Calculated properties

rev-vdW-DF2 on r2SCAN+rVV10 geometries run on one palladium atom on an unsupported, defect-free hexagonal bilayer of SiO2 (remark: the same calculation in r2SCAN+rVV10 missed its lab check) finished: adsorption energy at the most stable site, relative to the isolated atom (positive = bound) = 0.87 eV
r2SCAN+rVV10 run on one Bi atom on a suspended graphene membrane with a four-atom pore made by removing one C and the three atoms bonded to it (remark: this method missed its lab check) finished: adsorption energy at the most stable site, relative to the isolated atom (positive = bound) = 1.66 eV, E_TS − E_free atom for penetration through the sheet = 0.47 eV, energy change on moving one Bi atom from the bulk to its most stable site = 0.89 eV, energy change on moving one Bi atom from the bulk to the transition state for crossing the sheet = 3.01 eV, ΔE_min (ref. adatom on pristine sheet) = -1.48 eV, saddle-point energy for permeation through the sheet, relative to an adatom on the pristine sheet = 0.64 eV
r2SCAN+rVV10 run on one Fe atom on free-standing monolayer 1H-WSe2 with two neighbouring empty Se columns (remark: this method missed its lab check) finished: adsorption energy at the most stable site, relative to the isolated atom (positive = bound) = 4.22 eV, E_TS − E_free atom for penetration through the sheet = -3.07 eV, energy change on moving one Fe atom from the bulk to its most stable site = 0.66 eV, energy change on moving one Fe atom from the bulk to the transition state for crossing the sheet = 1.82 eV, ΔE_min (ref. adatom on pristine sheet) = -2.93 eV, saddle-point energy for permeation through the sheet, relative to an adatom on the pristine sheet = -1.78 eV
DFT (r2SCAN) run on CuAl2 (copper dialuminide) [I4/mcm, No. 140], O-O pair (interstitial O), θ-phase structure, supercell of 96 sites, pair separation 4.83 Å, no shared host neighbors, 4 Al neighbors per O (remark: not checked against measurements) finished: binding energy (positive for attraction) = -0.044 eV
HSE06+rVV10 on r2SCAN+rVV10 geometries run on one Co atom on free-standing graphene with a divacancy whose 4 rim atoms are each terminated by one H (remark: the same calculation in r2SCAN+rVV10 missed its lab check) finished: adsorption energy at the most stable site, relative to the isolated atom (positive = bound) = 0.64 eV, E_TS − E_free atom for penetration through the sheet = 0.54 eV, ΔE_min (ref. adatom on pristine sheet) = -0.36 eV, saddle-point energy for permeation through the sheet, relative to an adatom on the pristine sheet = 0.82 eV
rev-vdW-DF2 on r2SCAN+rVV10 geometries run on lone W atom on a substrate-free pristine 1H-MoTe2 single layer (remark: the same calculation in r2SCAN+rVV10 missed its lab check) finished: adsorption energy at the most stable site, relative to the isolated atom (positive = bound) = 6.06 eV, E_TS − E_free atom for penetration through the sheet = -1.64 eV
HSE06+rVV10 on r2SCAN+rVV10 geometries run on one niobium atom on an unsupported 1H-phase WSe2 monolayer with one selenium vacancy on the upper side (remark: the same calculation in r2SCAN+rVV10 missed its lab check) finished: adsorption energy at the most stable site, relative to the isolated atom (positive = bound) = 5.57 eV, ΔE_min (ref. adatom on pristine sheet) = -3.80 eV
RPBE on r2SCAN+rVV10 geometries run on single Pt atom on free-standing monolayer 1H-MoS2 with a V_MoS6 vacancy complex (one Mo and its six S neighbours missing) (remark: the same calculation in r2SCAN+rVV10 missed its lab check; the empty opening is metastable) finished: adsorption energy at the most stable site, relative to the isolated atom (positive = bound) = 7.02 eV, ΔE_min (ref. adatom on pristine sheet) = -4.88 eV
r2SCAN+rVV10 run on isolated V atom on a suspended pristine 1T-ZrS2 monolayer (remark: this method missed its lab check; may not be converged) finished: adsorption energy at the most stable site, relative to the isolated atom (positive = bound) = 3.76 eV, E_TS − E_free atom for penetration through the sheet = -1.18 eV, energy change on moving one V atom from the bulk to its most stable site = 1.15 eV, energy change on moving one V atom from the bulk to the transition state for crossing the sheet = 3.73 eV
r2SCAN+rVV10 run on one Fe atom on free-standing pristine hexagonal bilayer SiO2 (remark: this method missed its lab check) finished: adsorption energy at the most stable site, relative to the isolated atom (positive = bound) = 0.21 eV, E_TS − E_free atom for penetration through the sheet = 0.19 eV, energy change on moving one Fe atom from the bulk to its most stable site = 4.67 eV, energy change on moving one Fe atom from the bulk to the transition state for crossing the sheet = 5.08 eV
PBEsol on rescaled r2SCAN geometries run on Cu (copper) [Fm-3m, No. 225], Al-Cl pair (Al on Cu's site and Cl on Cu's site), supercell of 108 sites, pair distance 3.77 Å, ideal sites 3.57 Å apart, 4 shared host neighbours (remark: the same calculation in r2SCAN missed its lab check on indium's pairs in Cu and Ag) finished: binding energy (positive for attraction) = -0.003 eV
r2SCAN+rVV10 run on one Cr atom on free-standing graphene with a single C vacancy, at 2% biaxial tension (remark: this method missed its lab check) finished: adsorption energy at the most stable site, relative to the isolated atom (positive = bound) = 6.46 eV, E_TS − E_free atom for penetration through the sheet = -3.83 eV, energy change on moving one Cr atom from the bulk to its most stable site = -2.71 eV, energy change on moving one Cr atom from the bulk to the transition state for crossing the sheet = -0.08 eV
rev-vdW-DF2 on r2SCAN+rVV10 geometries run on one Mo atom on a suspended graphene membrane with a four-atom pore made by removing one C and the three atoms bonded to it (remark: the same calculation in r2SCAN+rVV10 missed its lab check) finished: adsorption energy at the most stable site, relative to the isolated atom (positive = bound) = 5.00 eV, ΔE_min (ref. adatom on pristine sheet) = -4.65 eV
RPBE on r2SCAN+rVV10 geometries run on one Ca atom on free-standing graphene with a six-atom hole (one ring) (remark: the same calculation in r2SCAN+rVV10 missed its lab check) finished: adsorption energy at the most stable site, relative to the isolated atom (positive = bound) = 6.49 eV, ΔE_min (ref. adatom on pristine sheet) = -6.14 eV
r2SCAN+rVV10 run on isolated Ta atom on a suspended pristine GaS monolayer (remark: this method missed its lab check; a lower state that displaces an atom of the sheet isn't counted) finished: adsorption energy at the most stable site, relative to the isolated atom (positive = bound) = 4.07 eV, energy change on moving one Ta atom from the bulk to its most stable site = 4.23 eV
rev-vdW-DF2 on r2SCAN+rVV10 geometries run on one Ru atom on free-standing monolayer 1T-PtS2 with one S vacancy in the upper face (remark: the same calculation in r2SCAN+rVV10 missed its lab check) finished: adsorption energy at the most stable site, relative to the isolated atom (positive = bound) = 4.81 eV, E_TS − E_free atom for penetration through the sheet = -3.20 eV, ΔE_min (ref. adatom on pristine sheet) = -1.15 eV, saddle-point energy for permeation through the sheet, relative to an adatom on the pristine sheet = 0.45 eV